Computed values

- Ni₂Si in Pnma, No. 62, diffusion of interstitial sulfur, migration saddle of highest energy along [010], S surrounded by 6 Ni and 3 Si, off-site Si host atoms: DFT-r2SCAN Bader charge of S -1.22 e, Bader volume of S 13.4 Å³
- am-HfO₂ with a surface OH concentration of 6.7 per nm², S atom (bonded to O of the surface) of adsorbed atomic S, at a coverage of 0.84/nm²: r²SCAN on r²SCAN+rVV10 geometries (remark: one small patch, and a learned potential made the glass; a bond of the surface opens) Bader charge of S (ground state) -0.22 e, Bader charge of S (with the core hole, counting its charge) 0.09 e, adsorbate's gain of Bader electrons with the core hole (which overstates the charge transfer) 0.69